Calculations on Sc5Sb (space group Cmmm) (at 1 GPa) with r²SCAN yield a d_max from Sb to its first coordination shell of 3.289 Å and a relative volume variation of -1.502 %.

With PBEsol, we obtain for NaSbV4O12 (space group P-1) (+1% biaxial strain in the (001) plane) a d_max from Sb to its first coordination shell of 2.279 Å and a perpendicular strain ε_⊥ along the (001) normal of -0.358 %.

Calculations on CuSb (space group P21/m) (at 4 GPa) with r²SCAN yield a d_max from Sb to its first coordination shell of 2.879 Å and a relative volume variation of -3.940 %.

Calculations on Ga2Al6N4Sb3As (space group Cm) (+3% uniaxial strain along [010]) with r²SCAN yield a d_max from Sb to its first coordination shell of 2.992 Å and a mean transverse normal strain of -0.605 %.

Calculations on AlGa4As3Sb2 (space group Imm2, orthorhombic) with HSE06 yield a d_max from Sb to its first coordination shell of 2.615 Å.

With r²SCAN, we obtain for Ga7AlAs2Sb6 (space group Pm) (+2.4% biaxial strain in the (001) plane) a d_max from Sb to its first coordination shell of 2.710 Å and a perpendicular strain ε_⊥ along the (001) normal of -2.116 %.

With HSE06, we obtain for B8P6SbAs (space group Amm2, orthorhombic) (-3.6% uniaxial strain parallel to [001]) a d_max from Sb to its first coordination shell of 2.170 Å and a mean transverse normal strain of 0.757 %.

Calculations on NaSbS2 (sodium antimony disulfide) (space group C2/m, monoclinic) (ε_biax = +1.5% in the (001) plane) with r²SCAN yield a d_max from Sb to its first coordination shell of 2.946 Å and a perpendicular strain ε_⊥ along the (001) normal of -0.746 %.

With HSE06, we obtain for Al2B4As3PSb2 (space group Cm) (-3% uniaxial strain along [010]) a d_max from Sb to its first coordination shell of 2.278 Å and a mean transverse normal strain of 0.506 %.

With r²SCAN, we obtain for GaB4As3PSb (space group P1, triclinic) (ε_biax = -1% in the (100) plane) a d_max from Sb to its first coordination shell of 2.287 Å and a perpendicular strain ε_⊥ along the (100) normal of 0.408 %.

Calculations on AgCaSb (space group Pnma, orthorhombic) (ε_biax = +1.5% in the (001) plane) with HSE06 yield a d_max from Sb to its first coordination shell of 3.335 Å and a perpendicular strain ε_⊥ along the (001) normal of -1.263 %.

Calculations on Sn4Au5AgSb4 (space group P-1, triclinic) (at 2 GPa) with r²SCAN yield a d_max from Sb to its first coordination shell of 3.101 Å and a relative volume variation of -2.700 %.

With r²SCAN, we obtain for InGa2P2Sb (space group Imm2) (+0.5% biaxial strain in the (010) plane) a d_max from Sb to its first coordination shell of 2.759 Å and a perpendicular strain ε_⊥ along the (010) normal of -0.272 %.

With HSE06+D3, we obtain for Sb4As2TeS3 (space group Cm, monoclinic) (+0.8% uniaxial strain parallel to [010]) a d_max from Sb to its first coordination shell of 2.817 Å and a mean transverse normal strain of -0.319 %.

With r²SCAN, we obtain for Sc4SbS2 (space group Cmcm) (-1.5% biaxial strain in the (001) plane) a d_max from Sb to its first coordination shell of 2.944 Å and a perpendicular strain ε_⊥ along the (001) normal of 1.366 %.

With PBEsol, we obtain for CrTi6Sb2 (space group Amm2, orthorhombic) (+2% uniaxial strain parallel to [001]) a d_max from Sb to its first coordination shell of 2.848 Å and a mean transverse normal strain of -0.755 %.

With r²SCAN, we obtain for InSb (indium antimonide) (space group Cmcm, orthorhombic) (ε_biax = -1% in the (010) plane) a d_max from Sb to its first coordination shell of 3.988 Å and a perpendicular strain ε_⊥ along the (010) normal of 0.595 %.

Calculations on BiIn2Sb (space group P2_1/m, monoclinic) (ε_biax = +1.5% in the (100) plane) with PBEsol yield a d_max from Sb to its first coordination shell of 3.047 Å and a perpendicular strain ε_⊥ along the (100) normal of -2.603 %.

With r²SCAN, we obtain for In5P2Bi2Sb (space group C2) (+0.75% biaxial strain in the (001) plane) a d_max from Sb to its first coordination shell of 2.856 Å and a perpendicular strain ε_⊥ along the (001) normal of -0.730 %.

With HSE06+D3, we obtain for SbAs3Se6 (space group P2_1/m, monoclinic) (-1.6% uniaxial strain parallel to [100]) a d_max from Sb to its first coordination shell of 2.664 Å and a mean transverse normal strain of 0.632 %.

With HSE06, we obtain for K2Sb2SSe3 (space group P1, triclinic) (at 8 GPa) a d_max from Sb to its first coordination shell of 2.788 Å and a relative volume variation of -28.56 %.

Calculations on Al3Ga2AsSb4 (space group Cm, monoclinic) (-2% uniaxial strain parallel to [010]) with HSE06 yield a d_max from Sb to its first coordination shell of 2.675 Å and a mean transverse normal strain of 0.462 %.

With HSE06, we obtain for NiLaBaSbO6 (space group Cm, monoclinic) (at 2 GPa) a d_max from Sb to its first coordination shell of 1.993 Å and a relative volume variation of -1.315 %.

With r²SCAN, we obtain for BiZnMgSbN4 (space group Pc, monoclinic) (ε_biax = -1% in the (001) plane) a d_max from Sb to its first coordination shell of 2.031 Å and a perpendicular strain ε_⊥ along the (001) normal of 1.583 %.

With r²SCAN, we obtain for Sc6Lu2SbAs7 (space group Imm2, orthorhombic) (+2% uniaxial strain parallel to [010]) a d_max from Sb to its first coordination shell of 2.910 Å and a mean transverse normal strain of -0.318 %.

Calculations on Zn3Sb2 (space group C2/m) (-2.4% biaxial strain in the (010) plane) with r²SCAN yield a d_max from Sb to its first coordination shell of 3.266 Å and a perpendicular strain ε_⊥ along the (010) normal of 1.507 %.

With HSE06, we obtain for Al3BAs3Sb (space group Amm2, orthorhombic) (-3% uniaxial strain parallel to [001]) a d_max from Sb to its first coordination shell of 2.633 Å and a mean transverse normal strain of 0.960 %.

Calculations on BiY4Sb3 (space group Cmmm, orthorhombic) (at 1 GPa) with r²SCAN yield a d_max from Sb to its first coordination shell of 3.104 Å and a relative volume variation of -1.570 %.

With r2SCAN+D3(BJ), we obtain for stibnite antimony trisulfide (-1.5% uniaxial strain parallel to [001]) a d_max from Sb to its first coordination shell of 2.843 Å and a mean transverse normal strain of 0.384 %.

Calculations on Al3GaP2Sb2 (space group Cm, monoclinic) (ε_biax = +2% in the (001) plane) with HSE06 yield a d_max from Sb to its first coordination shell of 2.698 Å and a perpendicular strain ε_⊥ along the (001) normal of -1.472 %.

With r²SCAN, we obtain for MnSbS2Br (space group C2/m, monoclinic) (ε_biax = -2% in the (001) plane) a d_max from Sb to its first coordination shell of 3.000 Å and a perpendicular strain ε_⊥ along the (001) normal of 1.696 %.

Calculations on Bi3SbSeTe5 (space group Pm, monoclinic) (ε_biax = -0.5% in the (001) plane) with HSE06+D3 yield a d_max from Sb to its first coordination shell of 3.163 Å and a perpendicular strain ε_⊥ along the (001) normal of 0.551 %.